First-principles data

crystal; space group; system; method; remark; result
ZB gallium(III) arsenide; -; Va_As–Sn_Ga, M_tot = 1 μ_B at q = +1, M_tot = 0 μ_B at q = 0, metastable state at q = +1; r2SCAN; "one charge is never the lowest (negative U); one vibration describes it poorly; such values missed their lab check"; "effective phonon energy ħΩ in charge state +1, along the +1/0 configuration coordinate 8 meV; Huang–Rhys factor in charge state 0, starting from the geometry of charge state +1 42; effective phonon energy ħΩ in charge state 0, along the +1/0 configuration coordinate 13 meV; luminescence band width at 0 K for capture of an electron by the defect with charge +1 0.08 eV"
diamond cubic silicon; Fd3̄m, no. 227; Feᵢ–B_Si, net magnetization 4 μB (q = +1), 3 μB (q = 0); r2SCAN; "one charge would lose its carrier to a band; such values missed their lab check"; "effective phonon energy ħΩ in charge state +1, along the +1/0 configuration coordinate 16 meV; relaxation energy in charge state 0, from the equilibrium geometry of charge state +1 0.05 eV; Huang–Rhys factor in charge state 0, starting from the geometry of charge state +1 2.1; effective phonon energy ħΩ in charge state 0, along the +1/0 configuration coordinate 23 meV"
HfZrO4; Pc; Mg on Hf's site next to interstitial H, net spin 0 μB at charge +1 and 1 μB at charge 0; r2SCAN; "one charge is never the lowest (negative U); one vibration describes it poorly; such values missed their lab check"; "effective phonon energy ħΩ in charge state +1, along the +1/0 configuration coordinate 68 meV; effective phonon energy ħΩ in charge state 0, along the +1/0 configuration coordinate 31 meV"
rutile GeO2; P42/mnm; Hg on Ge's site, net spin 1 μB at charge +1 and 2 μB at charge 0; r2SCAN; "one charge would lose its carrier to a band; such values missed their lab check"; "effective phonon energy ħΩ in charge state +1, along the +1/0 configuration coordinate 53 meV; relaxation energy in charge state 0, from the equilibrium geometry of charge state +1 0.76 eV; Huang–Rhys factor in charge state 0, starting from the geometry of charge state +1 11; effective phonon energy ħΩ in charge state 0, along the +1/0 configuration coordinate 58 meV; luminescence band width at 0 K for capture of an electron by the defect with charge +1 0.58 eV"
β-gallia; C2/m, no. 12; Va_O–Ca_Ga, Ga site with 4 O neighbours at a mean 1.84 Å and O site with 3 Ga neighbours at a mean 1.91 Å, magnetic moment 1 μ_B at q = +2 and 0 μ_B at q = +1, metastable configuration at q = +1; r2SCAN; "one charge would lose its carrier to a band; such values missed their lab check"; "effective phonon energy ħΩ in charge state +2, along the +2/+1 configuration coordinate 28 meV; relaxation energy in charge state +1, from the equilibrium geometry of charge state +2 1.11 eV; Huang–Rhys factor in charge state +1, starting from the geometry of charge state +2 26; effective phonon energy ħΩ in charge state +1, along the +2/+1 configuration coordinate 37 meV; luminescence band width at 0 K for capture of an electron by the defect with charge +2 0.58 eV"
zinc-blende ZnSe; F-43m; vacancy of Zn, net spin 1 μB at charge -1 and 0 μB at charge -2; HSE06; such values missed their lab check; "effective phonon energy ħΩ in charge state -1, along the -1/-2 configuration coordinate 11 meV; relaxation energy in charge state -2, from the equilibrium geometry of charge state -1 0.32 eV; Huang–Rhys factor in charge state -2, starting from the geometry of charge state -1 22; effective phonon energy ħΩ in charge state -2, along the -1/-2 configuration coordinate 13 meV; luminescence band width at 0 K for capture of an electron by the defect with charge -1 0.18 eV"
bixbyite indium sesquioxide; -; Os_In, 6-fold O-coordinated In site, mean distance 2.18 Å, total magnetic moment 2 μB for q = +3 and 3 μB for q = +2, metastable configuration for q = +3; r2SCAN; "one charge would lose its carrier to a band; such values missed their lab check"; "effective phonon energy ħΩ in charge state +3, along the +3/+2 configuration coordinate 37 meV; relaxation energy in charge state +2, from the equilibrium geometry of charge state +3 0.70 eV; Huang–Rhys factor in charge state +2, starting from the geometry of charge state +3 15; effective phonon energy ħΩ in charge state +2, along the +3/+2 configuration coordinate 40 meV; luminescence band width at 0 K for capture of an electron by the defect with charge +3 0.45 eV"
tetragonal strontium titanium oxide; -; Mg_Ti, M_tot = 0 μ_B at q = 0, M_tot = 1 μ_B at q = -1, metastable state at q = -1; HSE06; "one charge is never the lowest (negative U); one vibration describes it poorly; depends on the cell's size; may include a distortion of the host itself; such values missed their lab check"; "effective phonon energy ħΩ in charge state 0, along the 0/-1 configuration coordinate 56 meV; effective phonon energy ħΩ in charge state -1, along the 0/-1 configuration coordinate 25 meV"
magnesia (MgO); Fm3̄m, no. 225; Li_Mg, net magnetization 1 μB (q = 0), 0 μB (q = -1); DD-r2SCAN; such values missed their lab check; "effective phonon energy ħΩ in charge state 0, along the 0/-1 configuration coordinate 60 meV; relaxation energy in charge state -1, from the equilibrium geometry of charge state 0 1.54 eV; Huang–Rhys factor in charge state -1, starting from the geometry of charge state 0 22; effective phonon energy ħΩ in charge state -1, along the 0/-1 configuration coordinate 65 meV; luminescence band width at 0 K for capture of an electron by the defect with charge 0 0.77 eV"
4H-silicon carbide; -; Ge_Si–Al_Si, Si(h)–Si(h) pair, M = 1 μB (q = 0), M = 0 μB (q = -1); HISS; "the pair isn't bound at some charges; such values missed their lab check"; "effective phonon energy ħΩ in charge state 0, along the 0/-1 configuration coordinate 56 meV; relaxation energy in charge state -1, from the equilibrium geometry of charge state 0 0.52 eV; Huang–Rhys factor in charge state -1, starting from the geometry of charge state 0 6.6; effective phonon energy ħΩ in charge state -1, along the 0/-1 configuration coordinate 74 meV; luminescence band width at 0 K for capture of an electron by the defect with charge 0 0.51 eV"
cubic scandium(III) oxide; -; Mg_Sc, 6-fold O-coordinated Sc site, mean distance 2.12 Å, total magnetic moment 1 μB for q = 0 and 0 μB for q = -1, metastable configuration for q = 0; HISS; "the same atoms are lower as another defect; such values missed their lab check"; "effective phonon energy ħΩ in charge state 0, along the 0/-1 configuration coordinate 43 meV; relaxation energy in charge state -1, from the equilibrium geometry of charge state 0 1.64 eV; Huang–Rhys factor in charge state -1, starting from the geometry of charge state 0 29; effective phonon energy ħΩ in charge state -1, along the 0/-1 configuration coordinate 52 meV; luminescence band width at 0 K for capture of an electron by the defect with charge 0 0.69 eV"
cubic gallium(III) phosphide; -; Si_P, net magnetization 1 μB (q = 0), 0 μB (q = -1); DD-r2SCAN; such values missed their lab check; "effective phonon energy ħΩ in charge state 0, along the 0/-1 configuration coordinate 18 meV; relaxation energy in charge state -1, from the equilibrium geometry of charge state 0 0.10 eV; Huang–Rhys factor in charge state -1, starting from the geometry of charge state 0 3.7; effective phonon energy ħΩ in charge state -1, along the 0/-1 configuration coordinate 25 meV; luminescence band width at 0 K for capture of an electron by the defect with charge 0 0.15 eV"